r²SCAN+rVV10 predicts that Ta4MoSe9S (R3m) (remark: metallic, and in good metals electrons carry most of the heat) has a Pugh ratio (K/G) of 1.64, a P-wave velocity V$_P$ of 3.32 km/s, a transverse elastic wave velocity v$_t$ of 1.92 km/s, a Debye velocity of 2.14 km/s, a Debye temp. of 228 K and a glass limit of κ$_{lat}$ of 0.51 W/m-K.
r²SCAN+U gives Mn3O5F (C2/m) an E$_{form}$ of -1.98 eV per atom.
r²SCAN+rVV10 predicts that Ag1 Cl5 Na1 Pu1 (C2/c, monoclinic) has an electron effective mass m* of 16.00 m₀.
r2SCAN meta-GGA predicts that Ga3 La2 Mg1 Ni4 (P$\bar{4}$m2, tetragonal) has an ω$_p$ of 3.99 eV, a root-mean-square Fermi velocity of 3.82 ×10⁵ m/s, a bulk resistivity × electron mean free path of 12.5 ×10⁻¹⁶ Ω m², a lowest free-carrier plasma energy of 3.01 eV, a largest intraband plasma frequency of 4.41 eV and a figure of merit ρλ along the optimal transport axis of 10.0 ×10⁻¹⁶ Ω m².
r²SCAN shifted to the HSE06 gap gives F1 O4 Sb3 (Cc, monoclinic) a b-axis refractive index at 589 nm of 2.04, a refractive index at 589 nm for light polarized at 3° to a of 2.08 and a RI at 589 nm (close to the ab-plane normal) of 2.17.
r²SCAN+U shifted to the HSE06 gap gives Ce1 Co1 F8 Li2 (Cmmm, orthorhombic) a refractive index for 589 nm light polarised parallel to the a-axis of 1.54, a b-axis refractive index at 589 nm of 1.64 and an index of refraction along c at a wavelength of 589 nm of 1.89.
r²SCAN+rVV10 predicts that RbCuHg2I6 (P1) has a rubidium electric field gradient (V$_{zz}$) of -0.67 ×10²¹ V/m², a Rb-site field-gradient asymmetry parameter of 0.95, an absolute value of the nuclear quadrupole coupling constant of rubidium of 2.16 MHz, a maximum rubidium nuclear quadrupole resonance (NQR) frequency of 1.23 MHz, a copper electric field gradient (V$_{zz}$) of 1.81 ×10²¹ V/m² and a Cu-site field-gradient asymmetry parameter of 0.66.
r2SCAN meta-GGA gives La7 Pt16 (I$\bar{4}$2m, tetragonal) a N_5d(E$_F$) of La in states/(eV·La atom) of 0.55, a N_4f(E$_F$) of La in states/(eV·La atom) of 0.070 and a N_5d(E$_F$) of Pt in states/(eV·Pt atom) of 0.36.
r2SCAN meta-GGA gives Sr2PtAg3 (Cm) a spectral width of the hyperbolic regime of 0.00 eV and an absorptive part ε$_2$ of the interband dielectric function averaged from 800 to 2500 nm of 21.
r2SCAN meta-GGA predicts that Hf1 Pb1 S3 (Pnma, orthorhombic) has a m$_h$* (∥ a) of 0.86 m₀, a hole effective mass along the b axis of 0.88 m₀ and a hole effective mass along the c axis of 2.5 m₀.
r2SCAN meta-GGA gives Al3 Au1 Sc4 (P4/mmm, tetragonal) a CIELAB lightness of 79, an a* coordinate in CIELAB color space of 0.00, a CIELAB b* of 3 and a CIELAB chroma of 3.
r2SCAN meta-GGA predicts that Hf1 N2 Sc1 (R$\bar{3}$m, rhombohedral) has a wavelength at the reflectance minimum of 470 nm and a dip reflectivity R$_{dip}$ of 1 %.
r2SCAN meta-GGA gives Au1 Ga4 Ni3 Y2 (P$\bar{4}$m2, tetragonal) an elastic shear modulus of 36.7 GPa, an E of 99.9 GPa, a Poisson's coefficient ν of 0.36, a ρ of 8.21 g/cm3, a K of 118 GPa and a universal anisotropy index A^U of 0.51.
r²SCAN+U gives Ba3 Mn1 Mo2 O9 (C2, monoclinic) an E$_{form}$ of -2.64 eV per atom.
r2SCAN meta-GGA gives VAuZn (Cmcm) a vanadium electric field gradient (V$_{zz}$) of -0.66 ×10²¹ V/m², a V-site field-gradient asymmetry parameter of 0.24, an absolute value of the nuclear quadrupole coupling constant of vanadium of 0.834 MHz, a maximum vanadium nuclear quadrupole resonance (NQR) frequency of 0.178 MHz, a zinc electric field gradient (V$_{zz}$) of -1.49 ×10²¹ V/m² and a Zn-site field-gradient asymmetry parameter of 0.40.
r²SCAN+U+rVV10 predicts that Cl2 I2 K2 Mn1 (C2/m, monoclinic) has a ΔE to next VB (same spin) of 0.01 eV.